When TbPdAl5 (space group P4/mmm, tetragonal) is calculated with r²SCAN, the elastic constant C13 is 49.41 GPa, the elastic constant C33 is 208.6 GPa, the elastic constant C44 is 64.77 GPa, the largest spin moment on one atom is 6.054 μB, the Poisson's ratio (Hill average) is 0.208 and the longitudinal speed of sound in a polycrystal is 6.009 km/s. When Hf2RuNiBi2 (space group I-42d) is calculated with r²SCAN, the elastic constant C13 is 85.11 GPa, the elastic constant C33 is 222.7 GPa, the elastic constant C44 is 57.58 GPa, the Poisson's ratio (Hill average) is 0.296, the longitudinal speed of sound in a polycrystal is 4.149 km/s and the transverse speed of sound in a polycrystal is 2.233 km/s. When BiSbSe2Te (space group P3m1) is calculated with r2SCAN+D3(BJ), the elastic constant C13 is 17.04 GPa, the elastic constant C33 is 40.04 GPa, the elastic constant C44 is 9.45 GPa and the Poisson's ratio (Hill average) is 0.288. When PtPd2Cu (space group P4/mmm, tetragonal) is calculated with LDA, the elastic constant C13 is 214.6 GPa, the elastic constant C33 is 299.7 GPa, the elastic constant C44 is 103.1 GPa, the Poisson's ratio (Hill average) is 0.364, the longitudinal speed of sound in a polycrystal is 4.795 km/s and the transverse speed of sound in a polycrystal is 2.216 km/s. We ran PBEsol on AlCoNi2C (space group P4/mmm, tetragonal) and found that its elastic constant C13 is 127.3 GPa, its elastic constant C33 is 457.8 GPa, its elastic constant C44 is 62.49 GPa, its largest spin moment on one atom is 0.449 μB, its Poisson's ratio (Hill average) is 0.333 and its longitudinal speed of sound in a polycrystal is 7.053 km/s. When SrPb2Te3 (space group P-3m1, trigonal) (with the lattice vectors of SrSn2Te3) is calculated with r²SCAN, the elastic constant C13 is 38.29 GPa, the elastic constant C33 is 68.58 GPa, the elastic constant C44 is 42.48 GPa, the Poisson's ratio (Hill average) is 0.271, the longitudinal speed of sound in a polycrystal is 3.394 km/s and the transverse speed of sound in a polycrystal is 1.902 km/s. We ran rev-vdW-DF2 on NiS2 (space group P-3m1) and found that its elastic constant C13 is 34.59 GPa, its elastic constant C33 is 63.20 GPa, its elastic constant C44 is 22.83 GPa and its Poisson's ratio (Hill average) is 0.271. We ran SOGGA on RbKNaSb (space group P63mc, hexagonal) and found that its elastic constant C13 is 7.12 GPa, its elastic constant C33 is 24.10 GPa, its elastic constant C44 is 7.64 GPa, its Poisson's ratio (Hill average) is 0.240, its longitudinal speed of sound in a polycrystal is 3.028 km/s and its transverse speed of sound in a polycrystal is 1.770 km/s. When Lu2CN2O2 (space group P-3m1, trigonal) is calculated with r²SCAN, the elastic constant C13 is 98.01 GPa, the elastic constant C33 is 275.8 GPa, the elastic constant C44 is 10.77 GPa and the Poisson's ratio (Hill average) is 0.401. When CsZnP (space group P-6m2, hexagonal) is calculated with BEEF-vdW, the elastic constant C13 is 6.86 GPa, the elastic constant C33 is 54.46 GPa, the elastic constant C44 is 13.22 GPa, the Poisson's ratio (Hill average) is 0.217, the longitudinal speed of sound in a polycrystal is 3.778 km/s and the transverse speed of sound in a polycrystal is 2.271 km/s. We ran HSE06 on V2PdAg (space group P4/mmm, tetragonal) and found that its elastic constant C13 is 119.4 GPa, its elastic constant C33 is 293.7 GPa, its elastic constant C44 is 104.9 GPa and its Poisson's ratio (Hill average) is 0.312. We ran r²SCAN on InSiO3 (space group P-31m, trigonal) and found that its elastic constant C13 is 79.23 GPa, its elastic constant C33 is 187.1 GPa, its elastic constant C44 is 44.27 GPa, its Poisson's ratio (Hill average) is 0.305, its longitudinal speed of sound in a polycrystal is 6.741 km/s and its transverse speed of sound in a polycrystal is 3.570 km/s. We ran r²SCAN on ZrTiPt2Si2 (space group P-4m2, tetragonal) and found that its elastic constant C13 is 135.6 GPa, its elastic constant C33 is 246.5 GPa, its elastic constant C44 is 86.24 GPa, its Poisson's ratio (Hill average) is 0.314, its longitudinal speed of sound in a polycrystal is 5.466 km/s and its transverse speed of sound in a polycrystal is 2.845 km/s. We ran LDA on Mg2Fe3In (space group R-3m, rhombohedral) and found that its elastic constant C13 is 66.55 GPa, its elastic constant C33 is 174.8 GPa, its elastic constant C44 is 59.15 GPa, its largest spin moment on one atom is 2.040 μB, its magnetocrystalline anisotropy (positive for an easy axis) is -0.201 meV/atom and its magnetocrystalline anisotropy per volume (positive for an easy axis) is -2.178 MJ/m³. We ran r²SCAN on Gd2Ag2In (space group P4/mbm, tetragonal) and found that its elastic constant C13 is 60.61 GPa, its elastic constant C33 is 84.10 GPa, its elastic constant C44 is 41.58 GPa, its largest spin moment on one atom is 7.247 μB, its Poisson's ratio (Hill average) is 0.318 and its longitudinal speed of sound in a polycrystal is 3.529 km/s. We ran PBEsol on Sr2PdH4 (space group I4/mmm, tetragonal) and found that its elastic constant C13 is 23.87 GPa, its elastic constant C33 is 77.30 GPa, its elastic constant C44 is 15.83 GPa, its Poisson's ratio (Hill average) is 0.274, its longitudinal speed of sound in a polycrystal is 3.913 km/s and its transverse speed of sound in a polycrystal is 2.184 km/s.